Relaxed structures from a DFT study of Nb on Zr's site next to Sc on Zr's site in ZrO2 (P21/c)

They can include metastable forms and reference structures, such as a clean host or a free molecule. Learned potentials proposed many of the starting structures, and made any amorphous part.

A periodic cell (NbO96ScZr46), relaxed in HSE06:
144
Lattice="-4.2653 -10.3944 -5.2491 4.2653 -10.3944 5.2491 -11.1837 5.1972 5.2491" pbc="T T T"
Zr -3.358 -10.169 -3.711
O -4.935 -9.071 -2.745
O -4.495 -11.737 -2.521
O -4.481 -6.534 -2.496
O -7.731 -9.515 -1.855
O -2.65 -14.7 -1.843
O -2.607 -9.5 -1.834
O -2.617 -4.3 -1.828
Zr -6.053 -10.598 -1.513
Zr -6.043 -5.42 -1.524
Zr -3.809 -13.2 -1.099
Zr -8.942 -8.046 -1.125
Zr -3.807 -8.012 -1.095
O -2.107 -17.294 -0.797
O -7.246 -12.096 -0.798
O -2.106 -12.092 -0.789
O -12.423 -6.882 -0.775
O -7.242 -6.904 -0.795
O -2.102 -6.899 -0.786
O -0.21 -19.549 -0.123
O -5.373 -14.328 -0.146
O -0.239 -14.329 -0.125
O -10.525 -9.13 -0.119
O -5.373 -9.135 -0.12
O -0.226 -9.125 -0.125
O -10.522 -3.93 -0.126
O -5.315 -3.938 -0.106
O -0.248 -3.918 -0.121
O -4.918 -11.655 0.12
O -10.073 -6.464 0.116
O -4.92 -6.466 0.13
O -3.052 -13.883 0.787
O -8.189 -8.706 0.775
O -3.044 -8.689 0.794
O -13.344 -3.496 0.79
O -8.18 -3.505 0.781
O -2.95 -3.466 0.82
Zr -1.374 -17.99 1.093
Zr -6.492 -12.774 1.095
Zr -1.344 -12.772 1.101
Zr -11.635 -7.574 1.093
Zr -6.495 -7.577 1.098
Zr -1.335 -7.575 1.1
Zr -11.639 -2.376 1.098
Zr -6.471 -2.358 1.101
Nb -1.374 -2.334 1.12
Zr -4.248 -15.374 1.522
Zr 0.888 -15.381 1.526
Zr -9.402 -10.173 1.524
Zr -4.24 -10.175 1.536
Zr 0.9 -10.173 1.523
Zr -9.393 -4.975 1.516
Zr -4.245 -4.984 1.539
Zr 0.886 -4.967 1.511
Sc -4.27 0.221 1.526
O -2.539 -16.484 1.836
O -7.695 -11.297 1.835
O -2.533 -11.287 1.841
O -12.849 -6.101 1.843
O -7.695 -6.104 1.841
O -2.546 -6.091 1.833
O -2.486 -0.994 1.79
O -7.699 -0.898 1.834
O -0.717 -3.776 2.428
O -5.812 -14.259 2.494
O -0.675 -14.252 2.507
O -10.976 -9.06 2.504
O -5.818 -9.055 2.504
O -0.658 -9.057 2.501
O -10.967 -3.865 2.498
O -5.818 -3.871 2.498
O -5.835 1.336 2.518
O -5.352 -16.927 2.745
O -10.524 -11.727 2.746
O -5.363 -11.728 2.744
O -0.198 -11.73 2.747
O -10.513 -6.533 2.744
O -5.353 -6.521 2.747
O -0.227 -6.507 2.746
O -5.374 -1.352 2.748
O -10.519 -1.334 2.744
O -8.633 -14.687 3.411
O -3.478 -14.692 3.412
O -8.638 -9.491 3.406
O -3.492 -9.498 3.42
O 1.663 -9.513 3.412
O -8.638 -4.299 3.408
O -3.493 -4.298 3.408
O -8.646 0.896 3.413
Zr -6.929 -15.819 3.721
Zr -12.097 -10.616 3.72
Zr -6.932 -10.615 3.721
Zr -1.77 -10.609 3.745
Zr -12.075 -5.416 3.722
Zr -6.934 -5.414 3.726
Zr -1.8 -5.43 3.732
Zr -12.093 -0.213 3.722
Zr -6.914 -0.215 3.709
Zr -9.835 -2.813 4.145
Zr -4.7 -2.812 4.144
Zr -9.842 -13.209 4.151
Zr -4.682 -13.214 4.151
Zr 0.453 -13.195 4.151
Zr -9.844 -8.019 4.15
Zr -4.691 -8.017 4.156
Zr 0.451 -8.031 4.174
Zr -9.842 2.361 4.152
O -8.14 -12.089 4.463
O -2.986 -12.09 4.464
O 2.205 -12.135 4.512
O -8.142 -6.894 4.469
O -2.992 -6.889 4.464
O -8.133 -1.699 4.459
O -6.267 -9.131 5.127
O -1.142 -9.112 5.113
O -6.262 -3.931 5.127
O -10.965 -11.665 5.368
O -5.805 -11.659 5.369
O -0.649 -11.672 5.354
O -10.958 -6.46 5.368
O -5.813 -6.463 5.381
O -0.655 -6.462 5.375
O -10.956 -1.257 5.367
O -5.802 -1.264 5.371
O -11.025 3.886 5.44
O -9.088 -8.7 6.036
O -3.939 -8.69 6.04
O 1.226 -8.707 6.018
O -9.078 -3.5 6.036
O -3.927 -3.5 6.034
O -9.08 1.696 6.032
Zr -7.379 -2.373 6.344
Zr -7.381 -7.581 6.351
Zr -2.207 -7.602 6.359
Zr -5.134 -10.176 6.773
Zr -5.124 -4.978 6.78
O -8.585 -11.292 7.087
O -8.589 -6.114 7.107
O -3.427 -6.104 7.093
O -8.588 -0.888 7.077
O -6.709 -9.062 7.751
O -6.707 -3.866 7.754
O -6.253 -6.528 8.025
Zr -7.82 -5.409 8.973

A periodic cell (NbO96ScZr46, charge -1, net moment 1 μB), relaxed in HSE06:
144
Lattice="-4.2653 -10.3944 -5.2491 4.2653 -10.3944 5.2491 -11.1837 5.1972 5.2491" pbc="T T T"
Zr -3.37 -10.174 -3.727
O -4.935 -9.062 -2.753
O -4.476 -11.734 -2.507
O -4.489 -6.533 -2.504
O -2.61 -14.691 -1.843
O -7.749 -9.496 -1.836
O -2.611 -9.51 -1.836
O -2.672 -4.279 -1.83
Zr -6.039 -10.61 -1.527
Zr -6.044 -5.409 -1.529
Zr -3.802 -13.214 -1.101
Zr -8.954 -8.015 -1.1
Zr -3.778 -8 -1.095
O -2.111 -17.283 -0.786
O -7.248 -12.091 -0.786
O -2.098 -12.099 -0.785
O -12.41 -6.896 -0.788
O -7.251 -6.897 -0.789
O -2.104 -6.908 -0.778
O -0.232 -19.523 -0.127
O -5.377 -14.326 -0.121
O -0.228 -14.326 -0.12
O -10.523 -9.131 -0.124
O -5.374 -9.128 -0.119
O -0.23 -9.136 -0.126
O -10.527 -3.936 -0.12
O -5.365 -3.921 -0.125
O -0.229 -3.918 -0.106
O -4.915 -11.658 0.123
O -10.072 -6.464 0.122
O -4.927 -6.454 0.122
O -3.045 -13.894 0.79
O -8.195 -8.695 0.789
O -3.044 -8.699 0.795
O -13.354 -3.496 0.791
O -8.193 -3.499 0.786
O -3.08 -3.472 0.764
Zr -1.34 -17.968 1.098
Zr -6.489 -12.772 1.097
Zr -1.326 -12.781 1.108
Zr -11.647 -7.577 1.092
Zr -6.488 -7.578 1.096
Zr -1.336 -7.558 1.075
Zr -11.652 -2.353 1.122
Zr -6.484 -2.373 1.091
Zr -1.341 -2.39 1.081
Zr -4.251 -15.371 1.527
Zr 0.913 -15.369 1.539
Zr -9.402 -10.175 1.526
Zr -4.237 -10.174 1.53
Zr 0.901 -10.171 1.521
Zr -9.404 -4.97 1.529
Zr -4.253 -4.98 1.522
Zr 0.884 -4.981 1.504
Zr -4.241 0.215 1.521
O -2.549 -16.49 1.838
O -7.694 -11.294 1.836
O -2.527 -11.304 1.843
O -12.849 -6.1 1.834
O -7.695 -6.094 1.832
O -2.546 -6.083 1.837
O -7.686 -0.893 1.833
O -2.539 -0.899 1.84
O -5.822 -14.257 2.502
O -0.687 -14.255 2.516
O -10.969 -9.059 2.502
O -5.812 -9.064 2.503
O -0.666 -9.063 2.499
O -10.982 -3.863 2.504
O -5.822 -3.864 2.499
O -0.683 -3.862 2.503
O -5.813 1.334 2.5
O -5.367 -16.927 2.749
O -10.513 -11.724 2.748
O -5.363 -11.732 2.744
O -0.162 -11.734 2.748
O -10.515 -6.531 2.744
O -5.364 -6.534 2.745
O -10.494 -1.336 2.727
O -5.357 -1.334 2.746
O -0.221 -6.525 2.751
O -8.639 -14.69 3.412
O -3.496 -14.699 3.415
O -8.637 -9.497 3.41
O -3.478 -9.509 3.417
O 1.67 -9.47 3.398
O -8.646 -4.294 3.409
O -3.486 -4.289 3.403
O -8.631 0.9 3.413
Zr -6.939 -15.815 3.728
Zr -12.089 -10.613 3.721
Zr -6.933 -10.618 3.724
Zr -1.753 -10.644 3.724
Zr -12.083 -5.418 3.723
Zr -6.942 -5.414 3.72
Zr -1.784 -5.415 3.722
Sc -12.104 -0.204 3.708
Zr -6.933 -0.221 3.718
Zr 0.451 -8.014 4.144
Zr -9.865 -2.788 4.142
Zr -4.691 -2.816 4.149
Zr -9.864 2.359 4.147
Zr -9.844 -13.21 4.153
Zr -4.697 -13.215 4.156
Nb 0.471 -13.247 4.159
Zr -9.84 -8.015 4.151
Zr -4.685 -8.028 4.151
O -8.138 -12.094 4.46
O -2.991 -12.096 4.463
O 2.106 -12.063 4.457
O -8.135 -6.898 4.453
O -2.988 -6.898 4.459
O -8.129 -1.702 4.454
O -6.263 -9.133 5.124
O -1.109 -9.135 5.123
O -6.258 -3.934 5.124
O -10.963 -11.661 5.369
O -5.809 -11.659 5.364
O -0.649 -11.661 5.373
O -10.953 -6.464 5.367
O -5.804 -6.462 5.371
O -0.661 -6.462 5.374
O -10.927 -1.284 5.391
O -5.802 -1.265 5.371
O -10.978 3.935 5.364
O -9.076 -8.687 6.032
O -3.934 -8.694 6.038
O 1.22 -8.695 6.031
O -9.076 -3.497 6.028
O -3.928 -3.499 6.034
O -9.073 1.69 6.03
Zr -2.232 -7.582 6.348
Zr -7.385 -2.378 6.344
Zr -7.368 -7.577 6.353
Zr -5.155 -10.185 6.791
Zr -5.139 -4.978 6.777
O -8.592 -11.287 7.078
O -8.568 -6.085 7.078
O -3.429 -6.094 7.085
O -8.575 -0.894 7.083
O -6.69 -9.037 7.745
O -6.703 -3.857 7.75
O -6.247 -6.52 8
Zr -7.834 -5.419 8.969

A periodic cell (NbO96ScZr46, charge -2, net moment 2 μB), relaxed in HSE06:
144
Lattice="-4.2653 -10.3944 -5.2491 4.2653 -10.3944 5.2491 -11.1837 5.1972 5.2491" pbc="T T T"
Zr -3.365 -10.177 -3.724
O -4.93 -9.068 -2.741
O -4.466 -11.723 -2.524
O -4.477 -6.535 -2.498
O -2.611 -14.708 -1.836
O -7.757 -9.498 -1.837
O -2.592 -9.504 -1.849
O -2.614 -4.291 -1.834
Zr -6.038 -10.614 -1.516
Zr -6.044 -5.428 -1.521
Zr -3.816 -13.201 -1.095
Zr -8.948 -8.024 -1.096
Zr -3.796 -8.043 -1.067
O -2.103 -17.3 -0.783
O -7.277 -12.07 -0.778
O -2.085 -12.118 -0.813
O -12.396 -6.902 -0.795
O -7.253 -6.903 -0.784
O -2.097 -6.893 -0.809
O -0.221 -19.529 -0.121
O -5.387 -14.336 -0.125
O -0.222 -14.344 -0.12
O -10.536 -9.13 -0.121
O -5.419 -9.118 -0.116
O -0.225 -9.135 -0.128
O -10.526 -3.931 -0.123
O -5.381 -3.94 -0.123
O -0.229 -3.932 -0.12
O -4.921 -11.703 0.065
O -10.07 -6.459 0.12
O -4.917 -6.46 0.124
O -3.053 -13.906 0.782
O -8.215 -8.69 0.8
O -3.034 -8.651 0.77
O -13.345 -3.494 0.792
O -8.196 -3.501 0.798
O -3.046 -3.49 0.786
Zr -1.341 -17.976 1.103
Zr -6.468 -12.743 1.095
Zr -1.368 -12.733 1.125
Zr -11.639 -7.578 1.095
Zr -6.466 -7.603 1.11
Zr -1.365 -7.592 1.099
Zr -11.638 -2.376 1.096
Zr -6.488 -2.356 1.073
Zr -1.348 -2.376 1.093
Zr -4.251 -15.372 1.521
Zr 0.888 -15.364 1.535
Zr -9.404 -10.176 1.536
Zr 0.875 -10.183 1.542
Zr -9.39 -4.978 1.523
Zr -4.25 -4.969 1.521
Zr 0.89 -4.984 1.531
Zr -4.261 0.211 1.508
Nb -4.289 -10.175 1.569
O -2.545 -16.502 1.84
O -7.719 -11.3 1.848
O -2.556 -11.305 1.809
O -12.835 -6.091 1.823
O -7.687 -6.097 1.836
O -2.533 -6.067 1.831
O -7.701 -0.893 1.844
O -2.538 -0.9 1.841
O -5.818 -14.269 2.492
O -0.686 -14.256 2.51
O -10.983 -9.059 2.502
O -0.648 -9.036 2.498
O -10.964 -3.863 2.501
O -5.82 -3.859 2.501
O -0.671 -3.851 2.503
O -5.828 1.325 2.51
O -5.933 -9.047 2.559
O -5.361 -16.94 2.745
O -0.183 -11.728 2.73
O -10.511 -6.537 2.743
O -5.348 -6.525 2.74
O -10.517 -1.333 2.747
O -5.386 -11.756 2.753
O -10.526 -11.734 2.753
O -0.212 -6.518 2.758
O -5.371 -1.329 2.755
O -8.637 -14.699 3.417
O -3.492 -14.711 3.415
O -8.671 -9.52 3.436
O -3.526 -9.472 3.399
O 1.674 -9.493 3.414
O -8.641 -4.306 3.419
O -3.489 -4.287 3.412
O -8.645 0.895 3.42
Zr -6.921 -15.808 3.716
Zr -12.095 -10.618 3.734
Zr -6.923 -10.607 3.718
Sc -1.824 -10.594 3.67
Zr -12.081 -5.425 3.724
Zr -6.929 -5.421 3.716
Zr -1.785 -5.417 3.726
Zr -12.094 -0.214 3.723
Zr -6.935 -0.221 3.726
Zr -4.663 -13.2 4.15
Zr 0.427 -13.178 4.144
Zr -4.687 -8.038 4.13
Zr -9.837 -13.21 4.153
Zr -9.853 -8.021 4.159
Zr 0.435 -8.037 4.152
Zr -9.848 -2.821 4.156
Zr -4.694 -2.815 4.152
Zr -9.843 2.381 4.153
O -8.139 -12.103 4.465
O -2.987 -12.108 4.471
O 2.173 -12.096 4.452
O -8.134 -6.908 4.454
O -2.983 -6.889 4.462
O -8.139 -1.705 4.46
O -1.103 -9.12 5.147
O -6.264 -3.927 5.124
O -6.27 -9.132 5.152
O -10.954 -11.668 5.379
O -5.807 -11.655 5.376
O -0.622 -11.686 5.399
O -10.953 -6.459 5.363
O -0.649 -6.463 5.374
O -5.814 -6.447 5.371
O -10.952 -1.262 5.368
O -5.817 -1.262 5.378
O -10.948 3.932 5.362
O -9.088 -8.681 6.049
O -3.938 -8.687 6.044
O 1.235 -8.712 6.035
O -9.085 -3.496 6.039
O -3.927 -3.492 6.037
O -9.086 1.704 6.041
Zr -7.373 -7.571 6.345
Zr -2.215 -7.595 6.336
Zr -7.385 -2.385 6.35
Zr -5.138 -10.17 6.775
Zr -5.12 -4.974 6.768
O -8.575 -11.278 7.075
O -8.568 -6.083 7.078
O -3.422 -6.093 7.082
O -8.58 -0.897 7.08
O -6.696 -3.864 7.749
O -6.706 -9.053 7.76
O -6.24 -6.532 7.993
Zr -7.815 -5.417 8.965

A periodic cell (NbO96ScZr46), relaxed in DD-r2SCAN (20.6% exact exchange):
144
Lattice="-4.2734 -10.3983 -5.2344 4.2734 -10.3983 5.2344 -11.1317 5.1992 5.2344" pbc="T T T"
Zr -3.365 -10.178 -3.701
O -4.94 -9.074 -2.731
O -4.487 -11.746 -2.522
O -4.472 -6.54 -2.494
O -2.668 -14.73 -1.815
O -7.734 -9.541 -1.83
O -2.626 -9.529 -1.807
O -2.634 -4.324 -1.801
Zr -6.044 -10.599 -1.51
Zr -6.031 -5.416 -1.518
Zr -3.805 -13.2 -1.094
Zr -8.923 -8.042 -1.121
Zr -3.803 -8.01 -1.091
O -2.087 -17.326 -0.814
O -7.213 -12.124 -0.813
O -2.086 -12.121 -0.807
O -12.375 -6.908 -0.792
O -7.208 -6.929 -0.812
O -2.083 -6.926 -0.804
O -0.218 -19.557 -0.115
O -5.366 -14.335 -0.137
O -0.247 -14.336 -0.117
O -10.503 -9.135 -0.112
O -5.367 -9.14 -0.112
O -0.235 -9.13 -0.118
O -10.501 -3.934 -0.118
O -5.309 -3.939 -0.099
O -0.26 -3.917 -0.11
O -4.897 -11.658 0.113
O -10.036 -6.464 0.11
O -4.898 -6.465 0.124
O -3.059 -13.864 0.806
O -8.181 -8.686 0.793
O -3.051 -8.668 0.813
O -13.321 -3.473 0.81
O -8.171 -3.483 0.8
O -2.953 -3.447 0.836
Zr -1.365 -18.003 1.091
Zr -6.468 -12.784 1.093
Zr -1.336 -12.781 1.099
Zr -11.596 -7.583 1.091
Zr -6.471 -7.585 1.095
Zr -1.327 -7.584 1.098
Zr -11.601 -2.382 1.097
Zr -6.447 -2.364 1.099
Nb -1.364 -2.34 1.117
Zr -4.232 -15.386 1.519
Zr 0.889 -15.391 1.522
Zr -9.371 -10.182 1.521
Zr -4.225 -10.184 1.532
Zr 0.901 -10.182 1.519
Zr -9.362 -4.982 1.513
Zr -4.229 -4.991 1.535
Zr 0.887 -4.974 1.509
Sc -4.254 0.214 1.524
O -2.507 -16.466 1.811
O -7.65 -11.278 1.812
O -2.502 -11.267 1.815
O -12.789 -6.079 1.818
O -7.649 -6.083 1.816
O -2.514 -6.068 1.807
O -2.461 -0.974 1.768
O -7.655 -0.875 1.809
O -0.715 -3.777 2.432
O -5.794 -14.263 2.495
O -0.671 -14.255 2.507
O -10.944 -9.062 2.504
O -5.8 -9.057 2.505
O -0.655 -9.059 2.501
O -10.935 -3.864 2.498
O -5.799 -3.869 2.498
O -5.816 1.339 2.517
O -5.32 -16.935 2.732
O -10.477 -11.733 2.733
O -5.33 -11.735 2.731
O -0.181 -11.737 2.733
O -10.466 -6.537 2.73
O -5.32 -6.525 2.733
O -0.209 -6.514 2.733
O -5.341 -1.353 2.735
O -10.472 -1.336 2.731
O -8.614 -14.715 3.423
O -3.473 -14.722 3.424
O -8.617 -9.518 3.417
O -3.486 -9.525 3.432
O 1.654 -9.54 3.423
O -8.618 -4.323 3.42
O -3.486 -4.322 3.419
O -8.626 0.874 3.425
Zr -6.894 -15.819 3.711
Zr -12.049 -10.615 3.711
Zr -6.897 -10.613 3.711
Zr -1.75 -10.608 3.735
Zr -12.026 -5.413 3.712
Zr -6.899 -5.411 3.717
Zr -1.778 -5.425 3.721
Zr -12.045 -0.207 3.714
Zr -6.879 -0.209 3.699
Zr -9.801 -13.208 4.14
Zr -4.655 -13.213 4.141
Zr 0.466 -13.194 4.14
Zr -9.803 -8.017 4.139
Zr -4.664 -8.015 4.145
Zr -9.793 -2.809 4.134
Zr -4.672 -2.807 4.133
Zr -9.802 2.369 4.142
Zr 0.463 -8.03 4.163
O -8.084 -12.117 4.432
O -2.943 -12.12 4.43
O -8.086 -6.919 4.437
O -2.95 -6.914 4.431
O -8.078 -1.723 4.428
O 2.23 -12.16 4.483
O -6.238 -9.136 5.12
O -1.126 -9.119 5.107
O -6.232 -3.934 5.12
O -10.906 -11.667 5.348
O -5.761 -11.661 5.348
O -0.619 -11.674 5.335
O -10.9 -6.46 5.348
O -10.898 -1.254 5.346
O -5.769 -6.463 5.36
O -0.626 -6.463 5.354
O -5.758 -1.262 5.351
O -10.965 3.89 5.417
O -9.057 -8.68 6.04
O -3.922 -8.669 6.044
O 1.228 -8.69 6.023
O -9.047 -3.478 6.039
O -3.91 -3.478 6.038
O -9.05 1.72 6.037
Zr -7.335 -7.588 6.334
Zr -2.176 -7.61 6.342
Zr -7.333 -2.379 6.327
Zr -5.096 -10.184 6.756
Zr -5.086 -4.985 6.762
O -8.517 -11.272 7.049
O -8.521 -0.866 7.039
O -8.521 -6.094 7.068
O -3.374 -6.083 7.054
O -6.669 -9.062 7.739
O -6.667 -3.865 7.739
O -6.198 -6.532 7.996
Zr -7.763 -5.406 8.949

A periodic cell (NbO96ScZr46, charge -1, net moment 1 μB), relaxed in DD-r2SCAN (20.6% exact exchange):
144
Lattice="-4.2734 -10.3983 -5.2344 4.2734 -10.3983 5.2344 -11.1317 5.1992 5.2344" pbc="T T T"
Zr -3.377 -10.183 -3.715
O -4.939 -9.064 -2.738
O -4.466 -11.74 -2.505
O -4.479 -6.537 -2.502
O -2.627 -14.721 -1.815
O -7.752 -9.523 -1.809
O -2.629 -9.537 -1.809
O -2.686 -4.305 -1.804
Zr -6.027 -10.609 -1.521
Zr -6.032 -5.406 -1.523
Zr -3.797 -13.214 -1.096
Zr -8.935 -8.013 -1.096
Zr -3.774 -7.997 -1.091
O -2.091 -17.312 -0.802
O -7.215 -12.119 -0.802
O -2.079 -12.128 -0.802
O -12.362 -6.921 -0.804
O -7.217 -6.923 -0.805
O -2.083 -6.932 -0.797
O -0.24 -19.532 -0.119
O -5.37 -14.333 -0.113
O -0.236 -14.334 -0.112
O -10.502 -9.136 -0.116
O -5.367 -9.133 -0.111
O -0.237 -9.141 -0.118
O -10.506 -3.939 -0.111
O -5.356 -3.925 -0.118
O -0.238 -3.921 -0.101
O -4.894 -11.66 0.118
O -10.036 -6.464 0.117
O -4.905 -6.455 0.117
O -3.05 -13.875 0.81
O -8.186 -8.674 0.809
O -3.05 -8.677 0.814
O -13.33 -3.473 0.811
O -8.184 -3.476 0.805
O -3.081 -3.455 0.784
Zr -1.331 -17.98 1.097
Zr -6.465 -12.781 1.096
Zr -1.316 -12.791 1.107
Zr -11.609 -7.584 1.091
Zr -6.464 -7.586 1.095
Zr -1.327 -7.565 1.073
Zr -11.613 -2.359 1.12
Zr -6.461 -2.378 1.089
Zr -1.333 -2.395 1.08
Zr -4.235 -15.382 1.525
Zr 0.916 -15.379 1.536
Zr -9.372 -10.184 1.523
Zr -4.221 -10.182 1.527
Zr 0.902 -10.18 1.518
Zr -9.373 -4.977 1.525
Zr -4.237 -4.987 1.52
Zr 0.885 -4.987 1.501
Zr -4.225 0.21 1.518
O -2.519 -16.473 1.815
O -7.649 -11.274 1.812
O -2.497 -11.283 1.818
O -12.789 -6.078 1.81
O -7.649 -6.072 1.807
O -2.517 -6.064 1.815
O -7.642 -0.871 1.81
O -2.51 -0.877 1.818
O -5.804 -14.26 2.503
O -0.682 -14.259 2.516
O -10.936 -9.06 2.502
O -5.794 -9.065 2.504
O -0.663 -9.063 2.499
O -10.948 -3.863 2.504
O -5.803 -3.863 2.499
O -0.679 -3.861 2.504
O -5.795 1.336 2.501
O -5.334 -16.935 2.736
O -10.466 -11.73 2.735
O -5.33 -11.738 2.732
O -0.146 -11.74 2.736
O -10.468 -6.535 2.731
O -5.331 -6.538 2.733
O -0.202 -6.529 2.738
O -10.448 -1.339 2.716
O -5.325 -1.337 2.734
O -8.619 -14.72 3.425
O -3.49 -14.727 3.428
O -8.618 -9.524 3.422
O -3.471 -9.533 3.427
O 1.661 -9.495 3.409
O -8.625 -4.318 3.42
O -3.481 -4.314 3.416
O -8.61 0.878 3.425
Zr -6.904 -15.815 3.72
Zr -12.039 -10.611 3.713
Zr -6.898 -10.616 3.715
Zr -1.734 -10.641 3.714
Zr -12.033 -5.415 3.714
Zr -6.907 -5.411 3.711
Zr -1.764 -5.412 3.714
Sc -12.053 -0.199 3.7
Zr -6.898 -0.216 3.71
Zr -9.802 -13.21 4.143
Zr -4.67 -13.214 4.146
Zr -9.798 -8.013 4.14
Zr -4.658 -8.026 4.141
Zr 0.464 -8.012 4.133
Zr -9.822 -2.785 4.132
Zr -4.664 -2.812 4.139
Zr -9.822 2.365 4.137
Nb 0.486 -13.25 4.151
O -8.081 -12.123 4.429
O -2.95 -12.123 4.432
O 2.128 -12.082 4.431
O -8.078 -6.924 4.422
O -2.946 -6.923 4.429
O -8.072 -1.726 4.423
O -6.234 -9.139 5.117
O -1.094 -9.14 5.117
O -6.229 -3.937 5.117
O -10.903 -11.663 5.349
O -5.765 -11.661 5.345
O -10.894 -6.464 5.347
O -10.92 3.938 5.344
O -0.62 -11.664 5.354
O -5.76 -6.463 5.352
O -0.631 -6.462 5.354
O -10.87 -1.28 5.369
O -5.758 -1.263 5.351
O -9.045 -8.666 6.035
O -3.917 -8.675 6.042
O 1.223 -8.676 6.036
O -9.044 -3.475 6.033
O -3.912 -3.476 6.04
O -9.043 1.716 6.036
Zr -7.323 -7.586 6.337
Zr -2.2 -7.59 6.332
Zr -7.338 -2.384 6.328
Zr -5.116 -10.193 6.774
Zr -5.1 -4.985 6.759
O -8.522 -11.266 7.039
O -8.501 -6.066 7.041
O -3.376 -6.073 7.047
O -8.508 -0.871 7.044
O -6.65 -9.04 7.732
O -6.662 -3.856 7.736
O -6.193 -6.525 7.973
Zr -7.775 -5.415 8.945

A periodic cell (NbO96ScZr46, charge -2, net moment 2 μB), relaxed in DD-r2SCAN (20.6% exact exchange):
144
Lattice="-4.2734 -10.3983 -5.2344 4.2734 -10.3983 5.2344 -11.1317 5.1992 5.2344" pbc="T T T"
Zr -3.371 -10.185 -3.714
O -4.934 -9.068 -2.728
O -4.457 -11.729 -2.521
O -4.467 -6.539 -2.497
O -2.628 -14.736 -1.81
O -7.76 -9.525 -1.811
O -2.608 -9.529 -1.825
O -2.63 -4.316 -1.808
Zr -6.026 -10.613 -1.51
Zr -6.031 -5.423 -1.516
Zr -3.81 -13.2 -1.091
Zr -8.93 -8.022 -1.094
Zr -3.791 -8.039 -1.065
O -2.083 -17.329 -0.802
O -7.244 -12.1 -0.798
O -2.066 -12.144 -0.83
O -12.347 -6.928 -0.812
O -7.22 -6.928 -0.803
O -2.075 -6.919 -0.828
O -0.229 -19.538 -0.115
O -0.23 -14.351 -0.113
O -5.38 -14.343 -0.118
O -10.513 -9.135 -0.113
O -5.409 -9.122 -0.112
O -0.232 -9.14 -0.121
O -10.504 -3.935 -0.116
O -5.373 -3.942 -0.116
O -0.236 -3.935 -0.112
O -4.906 -11.705 0.063
O -10.034 -6.459 0.113
O -4.898 -6.459 0.117
O -3.058 -13.888 0.8
O -8.205 -8.669 0.818
O -3.036 -8.63 0.785
O -13.322 -3.47 0.809
O -8.188 -3.477 0.817
O -3.051 -3.467 0.806
Zr -1.332 -17.987 1.101
Zr -6.447 -12.757 1.093
Zr -1.357 -12.743 1.122
Zr -11.601 -7.585 1.094
Zr -6.445 -7.608 1.106
Zr -1.354 -7.599 1.097
Zr -11.6 -2.381 1.093
Zr -6.465 -2.361 1.07
Zr -1.338 -2.381 1.092
Zr -4.234 -15.383 1.517
Zr 0.891 -15.375 1.53
Zr -9.374 -10.184 1.532
Zr 0.877 -10.192 1.539
Zr -9.36 -4.984 1.519
Zr -4.233 -4.976 1.517
Zr 0.892 -4.99 1.527
Zr -4.245 0.207 1.504
Nb -4.268 -10.182 1.567
O -2.513 -16.483 1.814
O -7.674 -11.281 1.822
O -2.518 -11.291 1.79
O -12.774 -6.068 1.798
O -7.642 -6.075 1.81
O -2.502 -6.046 1.805
O -7.656 -0.87 1.821
O -2.508 -0.875 1.815
O -5.799 -14.275 2.491
O -0.681 -14.259 2.509
O -10.949 -9.059 2.503
O -0.644 -9.039 2.498
O -10.932 -3.862 2.5
O -5.802 -3.858 2.5
O -0.667 -3.849 2.503
O -5.809 1.328 2.509
O -5.91 -9.043 2.556
O -5.329 -16.948 2.731
O -5.359 -11.766 2.741
O -10.478 -11.739 2.739
O -0.162 -11.735 2.719
O -10.464 -6.54 2.729
O -5.316 -6.529 2.726
O -0.195 -6.523 2.744
O -10.469 -1.336 2.734
O -5.339 -1.331 2.74
O -8.617 -14.728 3.429
O -3.487 -14.739 3.426
O -8.649 -9.546 3.446
O -3.511 -9.492 3.412
O 1.667 -9.52 3.425
O -8.621 -4.332 3.43
O -3.484 -4.313 3.423
O -8.625 0.871 3.433
Zr -6.886 -15.809 3.707
Zr -12.045 -10.616 3.724
Zr -6.889 -10.607 3.708
Sc -1.799 -10.594 3.662
Zr -12.032 -5.421 3.715
Zr -6.893 -5.418 3.706
Zr -1.764 -5.414 3.716
Zr -12.043 -0.208 3.714
Zr -6.9 -0.216 3.716
Zr -9.795 -13.21 4.141
Zr -4.636 -13.199 4.138
Zr 0.442 -13.179 4.132
Zr -9.81 -8.019 4.147
Zr -4.659 -8.036 4.119
Zr 0.448 -8.035 4.14
Zr -9.806 -2.816 4.144
Zr -4.668 -2.811 4.139
Zr -9.8 2.387 4.141
O -8.082 -12.131 4.432
O -2.946 -12.132 4.44
O 2.201 -12.125 4.42
O -8.077 -6.934 4.421
O -2.943 -6.911 4.432
O -8.082 -1.73 4.428
O -6.239 -9.139 5.143
O -1.088 -9.126 5.138
O -6.235 -3.931 5.116
O -10.894 -6.459 5.342
O -5.77 -6.448 5.35
O -10.892 -1.26 5.348
O -10.889 3.937 5.342
O -10.895 -11.67 5.358
O -5.763 -11.657 5.356
O -0.595 -11.685 5.375
O -0.619 -6.463 5.353
O -5.773 -1.26 5.357
O -3.922 -8.666 6.05
O 1.236 -8.69 6.04
O -9.053 -3.473 6.044
O -3.911 -3.472 6.039
O -9.054 1.73 6.046
O -9.056 -8.66 6.052
Zr -7.327 -7.579 6.327
Zr -2.184 -7.602 6.319
Zr -7.338 -2.39 6.333
Zr -5.082 -4.982 6.75
Zr -5.099 -10.179 6.757
O -8.506 -11.258 7.035
O -8.499 -6.061 7.039
O -3.369 -6.073 7.044
O -8.511 -0.872 7.04
O -6.664 -9.054 7.744
O -6.654 -3.863 7.734
O -6.184 -6.537 7.965
Zr -7.757 -5.414 8.94
